DFT results

formula; system; method; remark; ²H quadrupole coupling constant C_Q [MHz]; asymmetry η_Q of the quadrupole coupling tensor
underdense amorphous InGaZnO4 of density 5.53 g/cm³; "H atom (neighbours Ga at 1.69 Å (which has 4 O), In at 1.99 Å (5 O); nearest O at 2.45 and 2.51 Å) at an O vacancy holding one H (charge -1; as H on metal; the missing O was bonded to 3 In and 1 Ga; nearest metals Ga at 2.0 Å, In at 2.2 Å, In at 2.3 Å, In at 2.7 Å and In at 3.0 Å)"; LAK on r2SCAN geometries; "such values missed their lab check, which had only other elements; a learned potential made the glass; metals trap two of the electrons, and in HSE06 such forms are almost never as stable as charge +1"; 0.044; 0.74